Q: What does DD-PBE0 on r2SCAN geometries give for an added Ge atom in a-Zr2Al2O7 (charge state +2, E_F at midgap, averaged over the lowest-energy site of each cell) (remark: not checked against measurements; a learned potential made the glass)?
A: The solution energy (atomic Ge reference) is -3.00 eV.

Task: estimate the PBEsol on r2SCAN geometries result for Ga on Al's site in Ni2Al3 (P-3m1) (the lowest of the inequivalent sites, rich limits set by the pure elements or spontaneous vacancies, ignoring other compounds) (remark: not checked against measurements).
Answer: Ga impurity formation energy in the Ni-rich limit, referenced to bulk Ga -0.81 eV and Ga impurity formation energy in the Al-rich limit, referenced to bulk Ga 0.22 eV

Task: estimate the r2SCAN result for Hf substituting for Zr (HfZr) in Si2 Zr1 (Cmcm) (element-rich limits at μ_i = μ_i(pure element) or where a vacancy formation energy reaches zero, other compounds neglected) (remark: not checked against measurements).
Answer: Hf impurity formation energy in the Zr-rich limit, referenced to bulk Hf -0.10 eV and Hf impurity formation energy in the Si-rich limit, referenced to bulk Hf -1.69 eV

Q: What does optB86b-vdW on r2SCAN geometries give for La on W's site in W (Im-3m) (remark: not checked against measurements; may not be converged with the cell's size)?
A: The dissolution energy of La, referenced to bulk La is 3.73 eV.

Q: What does RPBE on r2SCAN geometries give for interstitial In (In_{i}) in C1 Ta1 (Fm-3m) (remark: not checked against measurements; it pushes an atom of C off its site)?
A: The dissolution energy of In, referenced to bulk In is 12.58 eV.

Q: What does PBEsol on r2SCAN geometries give for Ga substituting for W (GaW) in Si2 W1 (I4/mmm) (remark: not checked against measurements; may not be converged with the cell's size)?
A: The defect formation energy of dissolved Ga, chemical potentials fixed by bulk Ga and bulk W is 4.29 eV.

Task: estimate the rev-vdW-DF2 on r2SCAN+rVV10 geometries result for one Ne atom in a-Zr2Al2O7 (at the minimum-energy site of one simulation cell, centre 2.26 Å from the closest atom of the guest-free glass, closest contact Ne···O = 2.45 Å) (remark: not checked against measurements; a learned potential made the glass).
Answer: solution energy (relative to the free gas, negative if bound) 0.45 eV

Task: estimate the optB86b-vdW on r2SCAN geometries result for Cd substituting for Ti (CdTi) in N1 Ti1 (Fm-3m) (remark: not checked against measurements).
Answer: defect formation energy of dissolved Cd, chemical potentials fixed by bulk Cd and bulk Ti 6.26 eV

Q: What does optB86b-vdW on r2SCAN geometries give for Mg substituting for Ta (MgTa) in N5 Ta4 (I4/m) (element-rich limits at μ_i = μ_i(pure element) or where a vacancy formation energy reaches zero, other compounds neglected) (remark: not checked against measurements)?
A: The Mg impurity formation energy in the Ta-rich limit, referenced to bulk Mg is 0.30 eV and the Mg impurity formation energy in the N-rich limit, referenced to bulk Mg is -2.25 eV.

Task: estimate the PBEsol on r2SCAN geometries result for an added Pt atom in a-Ta40W35Si25 (initial guess: largest voids, structure relaxed, mean across sites) (remark: not checked against measurements; a learned potential made the glass; the glass settled further at some sites).
Answer: heat of solution relative to bulk Pt -0.37 eV

Task: estimate the optB86b-vdW on r2SCAN geometries result for Cu substituting for Al (CuAl) in Al1 Sc1 (Pm-3m) (element-rich limits at μ_i = μ_i(pure element) or where a vacancy formation energy reaches zero, other compounds neglected) (remark: not checked against measurements).
Answer: Cu impurity formation energy in the Sc-rich limit, referenced to bulk Cu -0.58 eV and Cu impurity formation energy in the Al-rich limit, referenced to bulk Cu 0.37 eV

Q: What does RPBE on r2SCAN geometries give for In substituting for Zr (InZr) in C1 Zr1 (Fm-3m) (remark: not checked against measurements)?
A: The defect formation energy of dissolved In, chemical potentials fixed by bulk In and bulk Zr is 5.96 eV.